{"compound": "(2×1)-reconstructed Si(100) surface with each dimer atom capped by a single Cl", "system": "etch step (*Si)2(*SiCl)SiCl + HCl(g) → (*Si)2SiCl2 + *SiHCl (HCl breaking the Si-Si dimer bond; biaxially strained by +2%), 1.23 nm² supercell", "method": "r2SCAN+rVV10", "transition-state shift in the cell's outward dipole moment, referenced to the surface before the step [e Å]": -0.13, "Hirshfeld charge on the reacting Cl atom at the transition state [e]": -0.19, "Hirshfeld charge on the reacting H atom at the transition state [e]": -0.04, "change in outward dipole moment per cell from the initial surface to the adsorbed products [e Å]": 0.01}